Simulation summary

(1 0 0) YSc₂N₃ surface (space group Cmcm), thickness t = 5.7 Å by DFT (PBEsol) -> electron affinity (EA) 2.37 eV
Sn₃Ge₂Si₂ (space group P1), neutral germanium vacancy (site 2 of 4), 28-atom supercell, elemental reference states by optPBE-vdW (remark: doubtful: it includes the strain energy of another functional's geometry) -> ΔEf 0.40 eV